With r²SCAN with HSE06 band edges, we obtain for the Arᵢ defect in HZO (Cmmm, orthorhombic) (in the growth that favours it most, with chemical potentials relative to the elements of 0 eV for Ar) (remark: a lower state may be missing; not checked against measurements) a formation energy with Fermi level at valence band top (charge +1) of 5.04 eV, a formation energy with Fermi level at valence band top (charge 0) of 6.18 eV and a formation energy with Fermi level in mid gap of 6.18 eV.